Computed values

D022 NbAl3 by WC -> DOS within ~0.2 eV of E_F 0.137 states/eV per atom
orthorhombic Sn3GeO8 (space group Pmmm), applied [001]–[010] shear of +0.75% by rigid-ion Morse (force field) -> energy relative to the unstrained structure 0.138 meV atom⁻¹, shear component of the stress tensor 0.514 GPa
tetragonal HfZrN2 (space group P4/mmm), (001) biaxial strain, ε = -2% by PBEsol (remark: without LO-TO splitting) -> ω_max(Γ) 576 cm⁻¹
Ni2AgSn (space group Fm-3m), +0.8% biaxial strain in the (111) plane by PET-OMat-S (machine-learned potential) -> energy relative to the unstrained structure 1.409 meV atom⁻¹, average in-plane stress (tensile positive) 1.909 GPa